DFT results

Co$_3$TeO$_8$ in R$\bar{3}$m, #166; r2SCAN+U; magnetic moment at the Co site 0.17 Bohr magnetons
Mg$_2$Y$_3$ in R$\bar{3}$c, #167; DFT-r2SCAN; magnetic moment at the Y site 0.15 Bohr magnetons
AmRbS$_4$ in P4/nbm, #125; r2SCAN+rVV10; magnetic moment at the Am site 5.97 Bohr magnetons; magnetic moment at the S site -0.06 Bohr magnetons
Co$_4$GdB$_4$ in P4$_2$/nmc, #137; DFT-r2SCAN; magnetic moment at the Gd site 6.96 Bohr magnetons; magnetic moment at the Co site 0.68 Bohr magnetons
MgNiBr4 in R-3m; r2SCAN+U+rVV10; magnetic moment at the Ni site 1.63 Bohr magnetons
Pu$_3$CrRb$_2$O$_{12}$ in C2/m, #12; r2SCAN+U; magnetic moment at the Cr site 2.24 Bohr magnetons
FeCrIrO6 in P-31c; r2SCAN+U; magnetic moment at the Fe site 3.99 Bohr magnetons; magnetic moment at the Cr site 2.21 Bohr magnetons; magnetic moment at the Ir site -0.89 Bohr magnetons; magnetic moment at the O site -0.10 Bohr magnetons
Co$_6$TiSi$_6$ in P6/mmm, #191; DFT-r2SCAN; magnetic moment at the Ti site 0.52 Bohr magnetons; magnetic moment at the Co site 0.03 Bohr magnetons
Fr$_2$NaCmF$_6$ in Fm$\bar{3}$m, #225; DFT-r2SCAN; site-projected magnetic moment of curium 6.36 Bohr magnetons
PaSr$_3$Na$_2$S$_6$ in C2/m, #12; r2SCAN+rVV10; magnetic moment at the Pa site 0.94 Bohr magnetons
Al$_2$ZnBa$_2$ in Immm, #71; DFT-r2SCAN; magnetic moment at the Ba site 0.08 Bohr magnetons; magnetic moment at the Al site 0.04 Bohr magnetons
PtRhCoFe in I$\bar{4}$m2, #119; DFT-r2SCAN; magnetic moment at the Fe site 3.33 Bohr magnetons; magnetic moment at the Co site 2.25 Bohr magnetons; magnetic moment at the Rh site 0.83 Bohr magnetons; magnetic moment at the Pt site 0.43 Bohr magnetons